At the r²SCAN level, a Sr-for-Pb substitution in beta-lead(IV) oxide (P42/mnm) (1 in 8) shows a net spin moment of the cell of 2.074 μB and a largest spin moment on one atom of 0.534 μB.